Computed values

cubic BN (F-43m) doped with Be on 3.12% of the B sites (2.7×10²¹ cm⁻³), periodic charge-neutral doping, pristine r2SCAN lattice constants, SOC not included by DFT-r2SCAN (remark: the same calculation in HSE06 missed its lab check) => m*_opt (holes) 0.763 mₑ, intraband plasma frequency 2.19 eV
InAlP2 (P-4m2) with a substitutional Zn concentration of 6.8×10²⁰/cm³ (6.25% of In lattice sites), periodically doped ordered alloy, neutral impurities, r2SCAN cell parameters from before doping, excluding SOC by HSE06 on r²SCAN geometries (remark: this method missed its lab check) => m*_opt (holes) 0.623 mₑ, intraband plasma frequency 1.23 eV
F-43m phase of AlAs with Be-for-Al substitution at 6.25% of the Al positions (doping level 1.4×10²¹ cm⁻³), periodic charge-neutral doping, pristine r2SCAN lattice constants, SOC not included by LAK on r²SCAN geometries (remark: the same calculation in HSE06 missed its lab check) => m*_opt (holes) 0.587 mₑ, intraband plasma frequency 1.79 eV
InAlP2 (P-4m2) with a substitutional Zn concentration of 3.4×10²⁰/cm³ (3.12% of In lattice sites), periodically doped ordered alloy, neutral impurities, r2SCAN cell parameters from before doping, excluding SOC by TASK on r²SCAN geometries (remark: the same calculation in HSE06 missed its lab check) => m*_opt (holes) 0.594 mₑ, intraband plasma frequency 0.888 eV
SiGe (F-43m) with Be on 6.25% of the Si sites (1.5×10²¹ cm⁻³), ordered alloy, periodic array of neutral dopants, at the undoped r2SCAN lattice, no spin-orbit coupling by TASK on r²SCAN geometries (remark: the same calculation in HSE06 missed its lab check) => m*_opt (holes) 0.368 mₑ, intraband plasma frequency 3.31 eV
P-doped 2H-WSe2 (P63/mmc) with 2.08% of Se sites substituted (6.7×10²⁰ cm⁻³), neutral dopants periodically arranged in the layered bulk, cell fixed to the undoped r2SCAN+rVV10 one, spin-orbit interaction omitted by TASK on r²SCAN+rVV10 geometries (remark: the same calculation in HSE06 missed its lab check; the sampled k-points may miss some valleys) => m*_opt (holes) 0.861 mₑ, intraband plasma frequency 1.04 eV